Calculated properties

- Ru (Fm-3m, #225), in tension along [211], other stresses relaxed: r2SCAN meta-GGA (remark: past the first instability in r2SCAN) distance between the Ru-Ru neighbours that the load stretches most (at 20% tensile strain) 3.064 Å, distance between the Ru-Ru neighbours that the load stretches most (at 21.2% tensile strain) 3.090 Å, distance between the Ru-Ru neighbours that the load stretches most (at 22.5% tensile strain) 3.115 Å
- monoclinic HfO<sub>2</sub> (P2<sub>1</sub>/c, #14), Nb–Ba complex (Nb<sub>Hf</sub>–Ba<sub>Hf</sub>), charge -2, spin 1/2, about C1 symmetry, nucleus: O with 1 Hf at 1.99 Å, 1 Nb at 1.99 Å and 1 Ba at 2.55 Å, 1.99 Å from the atom with the most spin: PBEsol on HSE06 geometries isotropic ¹⁷O hyperfine coupling a 4.94 MHz, axial ¹⁷O hyperfine coupling b (A∥ = a + 2b) -4.86 MHz, net spin on the atom (in its Voronoi cell) 0.046 electrons
- C (Fd-3m), Al on C's site next to interstitial H, net spin 0 μB at charge 0 and 1 μB at charge -1: DD-r2SCAN (remark: the pair isn't bound at some charges; one vibration describes it poorly; the carrier changes its orbital on the way; from an extrapolated curve; such barriers missed their lab check, and real ones can be far lower) classical capture barrier from the configuration-coordinate curves (electron capture at charge 0) 1.19 eV, Marcus capture barrier (electron capture at charge 0) 0.14 eV
- (100) face of silicon in the 2×1 reconstruction, with each dimer passivated by one NH<sub>2</sub> and one H and NH<sub>2</sub> confined to one side of the row, etch step (*Si)2(*SiH)Si(NH2) + HF(g) + H2O(g) → (*Si)(*SiH)SiF(NH2) + *SiH + H2O(g) (HF breaking the Si-Si back bond, with H2O as the proton's relay), 1.18 nm² cell: HSE06-D3(BJ)//r2SCAN+rVV10 (remark: not checked against measurements) co-adsorption energy of both molecules before reaction (negative if bound) -1.33 eV
- bare (111)-oriented Ir, band of the up-and-down vibration of H bonded to three Ir (one mode per cell) at the reacting site after the step SiHMe3 → SiMe3* + H*, 1.0 nm² cell: GGA-PBEsol (remark: not checked against measurements; the product may have lower forms) infrared intensity (per cell, field normal to the surface) 0.0 km/mol
- amorphous In-Zn mixed oxide with a molar In-to-Zn ratio of 1:3, 13 non-hydroxyl O atoms (those within 4 Å of the defect) at interstitial H (charge +1; as a hydroxyl; nearest metals Zn at 2.2 Å, Zn at 2.3 Å, Zn at 2.5 Å, Zn at 2.7 Å and Zn at 2.7 Å): r2SCAN meta-GGA (remark: not checked against measurements; a learned potential made the glass; without the cell's charged background, about 0.2 eV higher per unit of positive charge) mean initial-state O 1s binding-energy shift (relative to the same atoms without the defect) 0.06 eV
- NiAl3 (Pnma), cementite-type structure, axes c < a < b, in shear on (010) along [100], other stresses relaxed: r2SCAN meta-GGA volume change (at 1.4% shear strain) 0.0 %, volume change (at 3.5% shear strain) 0.1 %, volume change (at 7% shear strain) 0.4 %, volume change (at 10.5% shear strain) 0.8 %, volume change (at 14% shear strain) 1.4 %, volume change (at 17.5% shear strain) 2.1 %
- gaseous Ni(CO)2(SMe2), name: dicarbonyl(dimethyl sulfide)nickel: binary-encounter-Bethe (BEB) theory on Hartree-Fock orbitals with an ωB97M-V threshold (remark: not checked against measurements; its ionization threshold is unsure) total electron-impact ionization cross section at 8 eV 0.0577 Å², total electron-impact ionization cross section at 10 eV 0.361 Å², total electron-impact ionization cross section at 12 eV 0.843 Å², total electron-impact ionization cross section at 15 eV 1.77 Å²